Computed values

crystal & symmetry & theory & G-modulus [GPa] & Young's modulus (Y) [GPa] \\
\hline
cubic spinel zinc germanate & - & r²SCAN & 75 & 199 \\
orthorhombic Mg$_{2}$GeS$_{4}$ & Imma & r2SCAN+rVV10 & 29 & 77 \\
orthorhombic MgOsB$_{2}$ & Pnma & r²SCAN & 103 & 266 \\
monoclinic ordered Ga$_{0.6}$Al$_{1.4}$Se$_{3}$ & Cc & r²SCAN & 23 & 56 \\
monoclinic CoAl(BO$_{3}$)$_{2}$ & P2/c & r²SCAN & 157 & 385 \\
Sn2GeTe3 & P3m1 & r2SCAN+rVV10 & 23 & 57 \\
Li2AuTaTe4 & Pma2 & r²SCAN & 6 & 16 \\
cubic BaSrZnMoO$_{6}$ & F-43m & PBEsol & 65 & 169 \\
orthorhombic HfVO$_{3}$ & Pnma & r2SCAN+U & 72 & 185 \\
WMoSe4 & P-6m2 & r2SCAN+rVV10 & 35 & 85 \\
orthorhombic BaMg(TeO$_{3}$)$_{2}$ & Pnma & r²SCAN & 18 & 44 \\
orthorhombic Sr$_{2}$CdSb$_{2}$ & Cmc2$_{1}$ & r2SCAN+rVV10 & 21 & 52 \\
LiSrAsO4 & P63 & r²SCAN & 39 & 98 \\
NiGaAlO4 & Imma & r2SCAN+U+rVV10 & 105 & 272 \\
trigonal SrNi$_{2}$F$_{6}$ & P-31m & r2SCAN+U & 29 & 77 \\
rhombohedral TmBiO$_{3}$ & R-3 & r²SCAN & 45 & 116 \\
orthorhombic NaAg$_{3}$Si$_{2}$O$_{6}$ & Pca2$_{1}$ & r2SCAN+rVV10 & 16 & 45 \\
tetragonal Li$_{5}$CoN$_{4}$ & P4/m & r²SCAN & 96 & 226 \\
orthorhombic Ru$_{2}$Ir & Cmcm & PBEsol & 226 & 561 \\
ZnSi2PN5 & P21 & r²SCAN & 110 & 270 \\
orthorhombic BaRu$_{2}$Si$_{2}$ & Fddd & r²SCAN & 49 & 129 \\
LiMgVO4 & Imma & r2SCAN+U & 72 & 181 \\
Ga4TiO8 & C2/m & r²SCAN & 79 & 206 \\
tetragonal Nb$_{2}$Pb$_{2}$Te & P4/nmm & r2SCAN+rVV10 & 24 & 62 \\
PtSi2 & Fm-3m & r²SCAN & 22 & 64 \\
CoFe2S3 & Imm2 & r²SCAN & 24 & 64 \\
hexagonal PtBe$_{4}$Al & P-6m2 & r²SCAN & 84 & 213 \\
tetragonal trisodium phosphate & I-42m & r²SCAN & 24 & 63 \\
tetragonal V$_{2}$Mn$_{5}$Co$_{2}$Al$_{3}$ & I4mm & r²SCAN & 90 & 213 \\
tetragonal Na$_{2}$BaGa$_{2}$O$_{2}$N$_{2}$ & P4$_{2}$/m & r²SCAN & 52 & 131 \\
rhombohedral SrMn(CO$_{3}$)$_{2}$ & R-3 & r2SCAN+U & 30 & 81 \\
tetragonal strontium peroxide & I4/mmm & r²SCAN & 49 & 124 \\